DFT results

PaRu (Cmcm) | DFT (PBE) | E_form -0.58 eV atom⁻¹
MgInCl₃ (Pnma) | r2SCAN+rVV10 | E_form -1.71 eV atom⁻¹
alpha-cesium bifluoride (I4/mcm) | r2SCAN+rVV10 | E_form -2.46 eV atom⁻¹ [experiment: formation enthalpy -903.9 kJ/mol (298.15 K)]
AgNbOF₄ (C2) | r2SCAN+rVV10 | E_form -2.69 eV atom⁻¹
SmRuSi (P4/nmm) | r2SCAN meta-GGA | E_form -0.85 eV atom⁻¹
Th₂N₂Te (I4/mmm) | HSE06 hybrid DFT | E_form -1.98 eV atom⁻¹
PrBiO₃ (P3m1) | r2SCAN meta-GGA | E_form -2.41 eV atom⁻¹
RbPbBiF₆ (Cmcm) | r2SCAN meta-GGA | E_form -2.68 eV atom⁻¹